r2SCAN+rVV10 gives NaBe₂(BO₃)F₂ (R32) a bulk elastic modulus of 59 GPa.